Simulation summary

[DFT-r2SCAN] added fluorine atom in amorphous W36Si14N50, mean across supercells (remark: not checked against measurements; the glass itself settled at a site, which makes this unsure; a most stable site has a host atom moved to another place, and a lower one may have been missed; a cell of the glass isn't fully settled; a learned potential made the glass): zero-point correction to the solution energy at the most stable site (from F2 gas) = 0.03 eV
[DFT-r2SCAN] an extra N atom in amorphous Ru37Ta37N26, mean over cells (remark: not checked against measurements; a learned potential made the glass): zero-point correction to the solution energy at the most stable site (from N2 gas) = 0.02 eV